Computed values

1. rutile VO$_2$, double counting: following, bands: r2scan, kelvin: 600: r2SCAN+DMFT at 600 K relative change in ρ at one-tenth of the assumed scattering rate 43 %, paramagnetic DMFT electronic thermal conductivity at 600 K 8.5 W/mK
2. Ni$_2$Sr$_3$O$_6$ (space group #139): r2SCAN+DMFT at 600 K relative change in ρ at one-tenth of the assumed scattering rate 21 %, paramagnetic DMFT electronic thermal conductivity at 600 K 2.7 W/mK, DMFT power factor in the paramagnetic state at 600 K 0.0 μW/(cm K²)
3. L10 NiCo (space group #123), double counting: fixed, bands: r2scan, kelvin: 600: r2SCAN+DMFT at 600 K with a fixed double counting relative change in ρ at one-tenth of the assumed scattering rate 39 %, paramagnetic DMFT electronic thermal conductivity at 600 K 46.9 W/mK
4. Zn$_3$Fe (space group #166), u: 6.6, double counting: fixed, bands: pbesol, kelvin: 600: PBEsol+DMFT at 600 K with U = 6.6 eV and a fixed double counting relative change in ρ at one-tenth of the assumed scattering rate 10 %, DMFT power factor in the paramagnetic state at 600 K 13.4 μW/(cm K²), paramagnetic DMFT electronic thermal conductivity at 600 K 9.6 W/mK